Simulation summary

When Co2PdSn4 in R-3m is calculated with r2SCAN, the density of states within about 0.2 eV of the Fermi energy is 0.568 states/eV per atom.